Simulation summary

Compound  Space group  Case  Theory  Remark  Result
Ni2HfSi2  I4/mmm, no. 139  -  HSE06  -  lowest optical-branch frequency at the BZ center (negative for an imaginary mode) 142.4 cm-1
ZnIr2Sr  R-3m, no. 166  -  r2SCAN  -  lowest optical-branch frequency at the BZ center (negative for an imaginary mode) 40.27 cm-1; ρph(300 K) in the ab plane 46.60 uOhm cm; ρph(300 K) along c 435.6 uOhm cm; λep 0.444; electronic mean free path ℓ at 300 K 5.225 nm
2H-SnS2  P-3m1, no. 164  uniaxial ε_[11-20] = +2.4%, ε⊥ = 0  rev-vdW-DF2  -  lowest optical-branch frequency at the BZ center (negative for an imaginary mode) 182.7 cm-1
MnCu2SiSe4  I-42m, no. 121  -  SevenNet-0 (machine-learned potential)  -  lowest optical-branch frequency at the BZ center (negative for an imaginary mode) 50.19 cm-1
TiCu2Ag2Se4  I-42m, no. 121  with the lattice vectors of Ag2Cu2TiS4  MACE-MPA-0 (machine-learned potential)  -  lowest optical-branch frequency at the BZ center (negative for an imaginary mode) 28.48 cm-1
GaAgSr2  Amm2, no. 38  -  PBEsol  -  lowest optical-branch frequency at the BZ center (negative for an imaginary mode) 84.31 cm-1; λep 0.424; electronic mean free path ℓ at 300 K 5.403 nm
Ga3AlAs4  R3m  on the lattice of Ga3AlP4  PBEsol  -  lowest optical-branch frequency at the BZ center (negative for an imaginary mode) 42.17 cm-1
Sn3Hg5Se8  R-3m, no. 166  -  PBEsol  -  lowest optical-branch frequency at the BZ center (negative for an imaginary mode) 37.43 cm-1
AuLiBa2As2  P-6m2, no. 187  +2% biaxial strain parallel to (10-10)  r2SCAN  -  lowest optical-branch frequency at the BZ center (negative for an imaginary mode) 57.78 cm-1
Ir2SrO6  P-31m, no. 162  -  r2SCAN  doubtful  lowest optical-branch frequency at the BZ center (negative for an imaginary mode) 52.96 cm-1
CoZr2  I4/mmm, no. 139  -  EAM (force field)  -  lowest optical-branch frequency at the BZ center (negative for an imaginary mode) 142.0 cm-1
MoSi2-type PdTi2  I4/mmm, no. 139  -0.75% strain applied along the [100] axis  HSE06  -  lowest optical-branch frequency at the BZ center (negative for an imaginary mode) 150.3 cm-1